According to r2SCAN, an O atom (bonded to 2 In and 1 Ga at 1.80 to 2.15 Å) in low-density non-crystalline InGaZnO4 (mass density 5.53 g/cm³) (pristine, quenched model 2) (remark: such values missed their lab check; a learned potential made the glass) has a NQCC C_Q for ¹⁷O of 5.95 MHz and an EFG asymmetry parameter η of 0.46.